the reaction Ni(CH2CHCH2)(CH2CHCH)* → Ni(CH2CHCH2)* + CH2CHCH* on Al-terminated NiAl(100)
functional: rev-vdW-DF2
Ni-C distance in the transition state (breaking bond): 2.94 Å
magnitude of the transition state's imaginary frequency (rigid slab): 44 cm-1
net Bader charge on the adsorbate in the transition state: -4.34 e
zero-point correction to the forward barrier: -0.05 eV

elementary step Ni(CH2CHCH2)2* → Ni(CH2CHCH2)* + CH2CHCH2* over the Si termination of NiSi2(111) in the presence of preadsorbed chlorine (7.8 atoms/nm²), 1.15 nm² cell
functional: rev-vdW-DF2
remark: the surface itself rearranges; the layer rearranges into a higher form than its reference, and a lower one may exist
Ni-C distance in the transition state (breaking bond): 2.71 Å
magnitude of the transition state's imaginary frequency (rigid slab): 39 cm-1
net Bader charge on the adsorbate in the transition state: 0.11 e
zero-point correction to the forward barrier: 0.02 eV